First-principles data

- TaMoNiAl (F-43m), +0.75% uniaxial strain along [001]: HSE06 calculated band gap 0.00 eV